First-principles data

Task: estimate the r2SCAN+rVV10 result for the band of the symmetric C-H stretch of CH3 bonded to Al (2 modes per cell) at the reacting site after the step O-SiMe3* + AlMe3 → O-AlMe2* + SiMe4 (earlier: SiMe3(NMe2) binds at O-H and loses NMe2 as HNMe2) on hydroxylated (101) face of α-cristobalite SiO2 with 4.9 OH nm⁻² present as single silanols (1.6 nm² surface cell) (remark: not checked against measurements; the product may have lower forms).
Answer: infrared intensity per cell for polarization perpendicular to the surface 0.5 km/mol